DFT results

Task: estimate the DFT-PBE result for a 2D form of ScGe₂SbS₅ (εxx = +2%, other strain components zero, x ∥ shortest lattice vector) (remark: doubtful).
Answer: electron affinity 5.58 eV

Task: estimate the PBE+D3(BJ) result for TiSn₂S₄Se₂ (P3̄m1, No. 164).
Answer: a 3.638 Å, unit cell dimension c 17.41 Å, calculated density 4.758 g/cm³, average nearest-neighbor distance 2.565 Å, shortest Sn–neighbor distance in the first coordination shell 2.577 Å and maximum distance from Sn to its first-shell neighbors 2.675 Å

Task: estimate the DFT (LDA) result for KNb4O5F (P4/mmm) (+5.4% shear strain between [100] and [001]).
Answer: computed energy gap 0.00 eV

Q: What does vdW-DF-cx give for ordered Hf₀.₂₅Zr₀.₇₅Si (Pm, No. 6) (sheared by +2.4% between the [100] and [010] axes)?
A: The computed energy gap is 0.00 eV.

Task: estimate the LAK result for barium hafnium zirconium oxide (Ba₂HfZrO₆) (P4/mmm, No. 123) (remark: doubtful).
Answer: hole eff. mass (directional harmonic avg.) 1.318 m_0

Q: What does LAK give for TaTi₂C₂Si (P6̄m2, No. 187) (remark: doubtful: it includes the strain energy of another functional's geometry)?
A: The formation energy per atom is -0.76 eV atom⁻¹.

Q: What does MS2 give for magnesium copper titanium oxide (MgCu₂TiO₄) (P6̄m2, No. 187) (remark: doubtful: it includes the strain energy of another functional's geometry)?
A: The formation energy per atom is -1.72 eV atom⁻¹.

Q: What does hybrid DFT (HSE06) give for cubic PbTiO₃ (Pm3̄m, No. 221) (pressurized to 2.5 GPa)?
A: The computed Eg^dir is 2.685 eV.

Task: estimate the DFT (LDA) result for thallium scandium oxide (TlScO₂) (R3̄m, No. 166).
Answer: calculated density 8.422 g/cm³, average nearest-neighbor distance 2.287 Å, a 3.186 Å, unit cell dimension c 18.92 Å and mean distance d_avg of the 6 nearest atoms from the Tl site 2.798 Å

Q: What does optB88-vdW give for hafnium tin oxide (HfSnO₄) (Cmmm, No. 65) (uniaxially strained by +2.4% along [100])?
A: The E_strain is 6.844 meV/atom and the uniaxial stress σ (positive in tension) is 7.097 GPa.

Task: estimate the DFT-PBEsol result for the Ag-Au-Sn compound AgAuSn (I4/mmm, No. 139).
Answer: elastic modulus C33 130.5 GPa, elastic modulus C44 28.30 GPa, Poisson's ratio (Voigt–Reuss–Hill average) 0.385, isotropic aggregate VP 3.336 km/s, polycrystalline shear wave velocity 1.444 km/s and ΘD (elastic) 179.7 K

Q: What does SevenNet-l3i5 (machine-learned potential) give for ZnSiN₂ (R3̄m, No. 166) (ε_biax = -1% in the (0001) plane)?
A: The E_strain is 3.874 meV/atom and the ⟨σ∥⟩ (tension positive) is -7.139 GPa.

Task: estimate the DFT (LDA) result for the Ag-Al compound AgAl (Cmmm, No. 65).
Answer: density of states within about 0.2 eV of the Fermi energy 0.279 states/eV per atom and mean Fermi velocity ⟨vF⟩ 10.63 10⁵ m/s

Task: estimate the DFT-PBEsol result for monoclinic LiBO₂ (-2.25% strain along [001], no Poisson relaxation).
Answer: static k value 5.3

Task: estimate the LAK result for hcp Ir (ε_biax = -1% in the (0001) plane).
Answer: density of states within about 0.2 eV of the Fermi energy 1.153 states/eV per atom, E_strain 5.455 meV/atom and ⟨σ∥⟩ (tension positive) -5.732 GPa

Q: What does revPBE+D3(BJ) give for tetragonal SnO (ε_biax = +0.8% in the (001) plane)?
A: The E_strain is 1.043 meV/atom and the ⟨σ∥⟩ (tension positive) is 1.238 GPa.

Q: What does DFT-PBEsol give for a 2D form of iron gallium sulfide (FeGa₂S₄) (biaxially strained in plane by +1.5%) (remark: doubtful)?
A: The E_strain is 2.783 meV/atom.

Q: What does DFT-PBEsol give for cadmium zinc oxide (CdZn₆O₇) (Imm2, No. 44) (ε_biax = +1.6% in the (010) plane) (remark: doubtful: the gap is so narrow that the bands may be inverted)?
A: The effective mass of electrons is 0.07 m_0.

Task: estimate the RPBE result for vacancy-ordered double perovskite Cs2PbCl6 (Fm-3m) (remark: doubtful).
Answer: hole eff. mass (directional harmonic avg.) 2.230 m_0

Task: estimate the PET-MAD-S 1.6+D3(BJ) (machine-learned potential) result for In2GaAl2Sb5 (Imm2) (+4.5% shear strain between [010] and [100]).
Answer: E_strain 2.959 meV/atom and shear stress component 0.696 GPa

Task: estimate the PBE+D3(BJ) result for ordered Hf₀.₅Zr₀.₅S₂ (C2/m, No. 12) (+1% (100) biaxial strain, out-of-plane dimension fixed).
Answer: average nearest-neighbor distance 2.547 Å, shortest Hf–neighbor distance in the first coordination shell 2.542 Å and maximum distance from Hf to its first-shell neighbors 2.546 Å

Task: estimate the HSE06@PBE result for a 2D form of indium selenide (InSe).
Answer: electron affinity 4.34 eV

Q: What does DFT (r2SCAN) give for hafnium zirconium titanium nitride (Hf₃ZrTiN₅) (Imm2, No. 44) (ε_biax = -0.75% in the (001) plane)?
A: The mean atomic volume is 11.2 Å^3/atom.

Q: What does PBE+D3(BJ) give for bismuth selenide (Bi₃Se₄) (R3̄m, No. 166) (uniaxially strained by +0.8% along [11̄00])?
A: The density of states within about 0.2 eV of the Fermi energy is 0.394 states/eV per atom and the uniaxial stress σ (positive in tension) is -0.092 GPa.